Calculated properties

Compound & Space group & Case & Theory & Density of states within about 0.4 eV of the Fermi level [states/eV per atom] \\
\hline
Al$_2$CaCu$_2$ & I4/mmm & Ge-for-Al substitution (GeAl), 1 in 10 & r²SCAN+D3(BJ) & 0.433 \\